r2SCAN with semicore states predicts that an In atom (bonded to 6 O at 2.05 to 2.56 Å) in a-InGaZnO4 (cooling rate 3 K/ps) (defect-free, melt-quenched sample 3) (remark: such values missed their lab check, which had only other elements; a learned potential made the glass) has a quadrupole coupling C_Q of ¹¹⁵In of -408 MHz.
HSE06 on r2SCAN geometries gives an In atom (bonded to 6 O; 3.16 Å from the defect) at an O vacancy holding one H (charge -1; as H on metal; the missing O was bonded to 1 In and 3 Zn; nearest metals Zn at 1.5 Å, Zn at 2.0 Å, Zn at 2.1 Å, In at 2.1 Å and In at 3.5 Å) in amorphous In-Zn oxide (In:Zn = 1:3) (remark: such values missed their lab check, which had only other elements; a learned potential made the glass; it may ionize in a larger cell; metals trap two of the electrons, and in HSE06 such forms are almost never as stable as charge +1) a quadrupole coupling C_Q of ¹¹⁵In of -359 MHz.